{"formula": "Ru(0001) with one hcp-bound O atom per four top-layer Ru atoms (2×2 periodicity)", "case": "surface Ru atom (bonded to 9 Ru, and to Cl of the adsorbate; 1.2 Å below the adsorbate-free surface's top heavy atom; one of 4 alike) beside reacted MoCl5 (split into Cl4Mo (on Ru) and Cl (on Ru)), surface concentration Γ = 0.99 nm⁻²", "xc": "r²SCAN on r²SCAN+rVV10 geometries", "remark": "other products may be lower", "Q_Bader of Ru (ground state) [e]": 0.12, "Q_Bader of Ru (final state, incl. core-hole charge) [e]": -0.18}
{"formula": "oxygen-deficient La-doped rutile TiO2 (2 Ti-site La and 1 O vacancy in 8 f.u.)", "case": "(101) layer lattice-matched by strain to SnO2, lowest in energy of the arrangements tried, space group P1, parent rutile cell axes, single domain under constant strain at 0 K", "xc": "r²SCAN+rVV10 with PBEsol's Born charges and ε∞", "remark": "this method missed its lab check; the rutile cell is probably only metastable; the rutile cell is partly reconstructed; for one orientation of the dopants; undoped rutile TiO2 comes out much too soft", "lowest principal static dielectric constant": 14.4, "principal static dielectric constant ε2 (ε1 ≤ ε2 ≤ ε3)": 24.2, "ε_static (largest eigenvalue)": 30.8}
{"formula": "gas-phase reaction Ru(C2H5)Cp(CO) + Si(OOH)(OSiH3)3 → RuH(OOSi(OSiH3)3)(C2H5)Cp(CO)", "case": "second reactant: a molecular model of a hydroperoxide; surface modeled: silica", "xc": "ωB97X-D3(BJ)", "remark": "a species has a lower, rearranged form", "internuclear distance R(H-O) of the ruptured bond in the reaction product [Å]": 3.29, "H-O Mayer BO (cleaved bond, product)": 0.00, "new Ru–H bond length in the product [Å]": 1.56, "Mayer's bond order for the new ruthenium-hydrogen bond in the reaction product": 0.76, "new Ru–O bond length in the product [Å]": 2.04, "Mayer's bond order for the new ruthenium-oxygen bond in the reaction product": 0.55}
{"formula": "ferroelectric SBT", "case": "Sb_Sr, optimal growth conditions for doping, Sb at -0.14 eV and Sr at -5.01 eV on a chemical-potential scale where the pure elements are 0", "xc": "r²SCAN with HSE06 band edges", "remark": "not checked against measurements", "ΔEf(q = +3) with the Fermi energy at the VBM [eV]": -4.72, "ΔEf(q = +2) with the Fermi energy at the VBM [eV]": -2.85, "ΔEf(q = +1) with the Fermi energy at the VBM [eV]": -1.95, "formation energy with the Fermi level at midgap [eV]": -0.06}
{"formula": "(2×1)-reconstructed Si(100) carrying one H on every dimer atom", "case": "etch step (*O)2(*SiH)SiH + HCl(g) → (*O)2SiHCl + *SiH2 (HCl breaking the Si-Si dimer bond; O inserted in two of its back bonds), 1.18 nm² surface cell", "xc": "r²SCAN+rVV10", "product-state length of the new Si-Cl bond [Å]": 2.04, "product-state length of the new Si-H bond [Å]": 1.48}
{"formula": "Ni6Si2B", "sg": "P-62m, no. 189", "case": "r2SCAN-relaxed structure", "xc": "DFT-PBEsol", "ρλ along the a axis at constant λ [×10⁻¹⁶ Ω m²]": 15.2, "c-axis ρ₀λ figure of merit in the constant-mean-free-path approximation [×10⁻¹⁶ Ω m²]": 7.49, "ρ·λ (constant-MFP model, with ρ taken as 3/Tr σ) [×10⁻¹⁶ Ω m²]": 11.3}
{"formula": "Ni/Si-terminated NiSi(111) with adsorbed B2", "xc": "r²SCAN+rVV10//rev-vdW-DF2", "remark": "the same calculation in rev-vdW-DF2 missed its lab check", "formation energy relative to BH3(g) and H2(g) [eV]": -1.38}
{"formula": "gaseous Y(OH)", "case": "name: hydroxoyttrium", "xc": "ωB97M-V//ωB97X-D3(BJ)", "energy change of the cation on relaxation from the neutral geometry [eV]": -0.05}
{"formula": "perovskite BaTiO3:Hf (3 Hf_Ti per 8 f.u.)", "case": "one fully relaxed SQS supercell, Cm symmetry, apc ≤ bpc ≤ cpc", "xc": "DFT-PBEsol", "remark": "not checked against measurements; includes local shifts around the defects", "mean Ti polar displacement along the a axis [Å]": 0.052, "average polar displacement of Ti along b [Å]": 0.123, "mean polar off-centring of titanium along the c axis [Å]": 0.123}
{"formula": "amorphous oxide with a metal composition of In:Ga:Zn = 1:3:2", "case": "Zn atom (bonded to 4 O; 3.36 Å from the defect) at interstitial H (charge -1; as H on metal; nearest metals Zn at 1.7 Å, Zn at 2.1 Å, Ga at 2.5 Å, In at 3.2 Å and Zn at 3.4 Å)", "xc": "DFT-r2SCAN", "remark": "such values missed their lab check; a learned potential made the glass; usually not the lowest form at this charge", "C_Q (e²qQ/h) of ⁶⁷Zn [MHz]": 24.5, "EFG tensor asymmetry": 0.69}
{"formula": "N on O's site in amorphous InGaZnO4 (cooled at 3 K/ps)", "case": "at an O site originally bonded to Ga at 1.88 Å, Zn at 2.02 Å, Zn at 2.10 Å, In at 2.29 Å, Fermi level at the conduction band minimum, against ½N2 and ½O2", "xc": "HSE06 (relaxed in HSE06)", "remark": "a learned potential made the glass; not checked against measurements, and a related check on crystals missed; one site in one model", "E^f (q = 0) [eV]": 4.54, "E^f (q = -1) [eV]": 3.67}
{"formula": "Ru(OAc)3 → Ru(OAc)2 + OAc (gas phase)", "xc": "ωB97M-V//ωB97X-D3(BJ)", "remark": "not checked against measurements", "BDE(0 K) [eV]": 3.37}
{"formula": "bare RuAl(110)", "case": "surface Ru atom (bonded to 6 Al and 4 Ru, and to C and O of the adsorbate; 0.1 Å above the adsorbate-free surface's top heavy atom) beside intact adsorbed acetic acid, coverage 1.00 per nm²", "xc": "r²SCAN ΔSCF on r²SCAN+rVV10 geometries", "remark": "its lab check passed, but had no case like this; its calibration, in a metal, may not carry over", "binding energy Eb of the ruthenium 3d5/2 level with respect to the Fermi energy after calibration to one experimental line [eV]": 279.12}
{"formula": "interstitial N in a heterostructure of amorphous HfO2 between TaN(001) electrodes carrying 4.8 extra O per square nanometre", "case": "separation of 1.6 Å from the electrode's top atomic plane facing interface 1, areal concentration 8.0×10¹³ cm⁻²", "xc": "DFT-HSE06", "remark": "one site in one model; not checked against measurements", "formation energy at the metal gate Fermi level, chemical potential from N2 molecules [eV]": 0.55}
{"formula": "(101) face of α-cristobalite (SiO2) bearing 4.9 single silanol groups per square nanometre", "case": "ordered monolayer of the silanetriol C7H10O3Si (O-H* + R-Si(OH)3 → O-Si(OH)2R* + H2O, R = benzyl)", "xc": "BEEF-vdW on rev-vdW-DF2 geometries", "remark": "this kind of calculation missed its lab check; the silanes aren't cross-linked", "surface coverage giving the lowest energy per molecule, out of 2.45 and 4.9 [molecules/nm²]": 2.45}
{"formula": "hydroxylated m-ZrO2(-111) slab with 4.5 bridge-bonded OH per nm² of surface", "case": "Cl atom (bonded to Zr of the surface; accepting an H bond from O) of reacted SiHCl3 (split into Cl2HSi (on O and Zr) and Cl (on Zr)), surface concentration Γ = 0.75 nm⁻²", "xc": "r²SCAN on r²SCAN+rVV10 geometries", "remark": "other products may be lower", "Q_Bader of Cl (ground state) [e]": -0.74, "Q_Bader of Cl (final state, incl. core-hole charge) [e]": -0.02, "gain in QTAIM electron population of the adsorbate due to the core hole (exaggerates the charge transfer)": 0.21}
{"formula": "reaction TiCpCl* → Ti(Cp)* + Cl* on Si-terminated C54-TiSi2(111)", "xc": "rev-vdW-DF2", "titanium-chlorine distance in the activated complex (bond being broken) [Å]": 3.28, "magnitude of the imaginary vibrational wavenumber at the saddle point, slab kept rigid [1/cm]": 107, "net adsorbate charge at the transition state from Bader analysis [e]": 0.25, "ZPE difference between transition state and initial state [eV]": -0.02}
{"formula": "Sr-Hf co-doped wurtzite AlN with 8.33% Sr and 8.33% Hf on the cation sites", "case": "fully relaxed Al40Sr4Hf4N48 supercell, one special quasi-random structure", "xc": "r²SCAN+rVV10", "average Born effective charge of Al perpendicular to the c axis [e]": 2.58, "average Born effective charge of Al, ∥ c [e]": 2.72, "average Born effective charge of Sr perpendicular to the c axis [e]": 2.30, "average Born effective charge of Sr, ∥ c [e]": 2.42, "average Born effective charge of Hf perpendicular to the c axis [e]": 3.60, "average Born effective charge of Hf, ∥ c [e]": 4.09}
{"formula": "4H-silicon carbide", "sg": "P63mc, no. 186", "case": "(V_Si + O_C) complex, 4H polytype, charge +1, spin 3/2, on the hexagonal site of C and the quasi-cubic site of Si, about Cs symmetry, nucleus: Si with 4 C at 1.85 to 1.89 Å, 1.85 Å from the atom with the most spin, mean of 4 alike", "xc": "DFT-HSE06", "remark": "a state with opposed spins is lower; not HSE06's ground state; the isotropic part lacks core polarization", "isotropic hyperfine interaction with the ²⁹Si nucleus [MHz]": 10.7, "anisotropic part b of the silicon-29 hyperfine interaction (where A∥ = a + 2b) [MHz]": 0.27}
{"formula": "monoclinic hafnium dioxide", "sg": "P21/c, no. 14", "case": "Ru_i, charge +1, spin 1/2, about Ci symmetry, nucleus: O with 1 Ru at 2.06 Å and 3 Hf at 2.10 to 2.20 Å, 2.06 Å from the atom with the most spin, mean of 2 alike", "xc": "DFT-HSE06", "isotropic ¹⁷O HFCC [MHz]": -2.25, "A_dip(¹⁷O) (A∥ = A_iso + 2A_dip) [MHz]": -2.70, "CQ(¹⁷O) [MHz]": -3.13, "asymmetry parameter of the electric-field-gradient (EFG) tensor": 0.55, "Voronoi atomic spin population ρ [electrons]": 0.011, "p-projected spin magnetization within the atom's PAW sphere [electrons]": 0.004}
{"formula": "a free-standing (-111) film of 6 cation layers cut from monoclinic (P21/c) ZrO2", "case": "bare, doped with 1 Al for Zr and 1 interstitial H per 44 Å² cell, dopants in the second cation layer", "xc": "one-shot HSE06 on r²SCAN+rVV10 orbitals and geometries", "remark": "not checked against measurements; the k-mesh can miss a band edge", "IP (surface near the dopants) [eV]": 7.63, "E_vac − E_VBM at the far surface [eV]": 7.47, "E_vac − E_CBM at the surface near the dopants [eV]": 2.64, "electron affinity of the far surface [eV]": 2.48, "calculated energy gap (counting any surface states) [eV]": 4.99}
{"formula": "MoBr(a) → Mo(a) + Br(a) dissociation step on the Mo(321) facet", "xc": "optB88-vdW//rev-vdW-DF2", "remark": "this method puts whole depositions too far uphill", "ΔEr (each adsorbed species calculated separately) [eV]": -0.04}
{"formula": "Ir(CH2CHCH2)(CO)3 + O → Ir(CH2CHCH2)(CO)2 + CO2 reaction with all species adsorbed on Ir(111)", "xc": "harmonic transition-state theory on optB88-vdW//rev-vdW-DF2", "remark": "the same calculation in rev-vdW-DF2 missed its lab check on barriers; a lower path, on which other bonds change too, may exist; only an estimate, as no saddle converged; further bonds break past the saddle", "log10 of the reverse rate constant in s⁻¹ at 300 °C, per site at unit coverages": 0.0}
{"formula": "Mg-Ta co-doped wurtzite AlN with 16.7% Mg and 8.33% Ta on the cation sites", "case": "(0001)-oriented film at +2% epitaxial strain, biaxial, one Al36Mg8Ta4N48 special quasirandom structure, uniform switching through the hexagonal layered (h-BN-type) phase", "xc": "DFT-r2SCAN", "remark": "not checked against measurements", "ferroelectric switching energy barrier [meV per formula unit]": 190.7, "energy of the switched state relative to the initial state, with the dopant sites unchanged [meV per formula unit]": 6.4, "half the switched polarization along c [μC/cm²]": 116.9}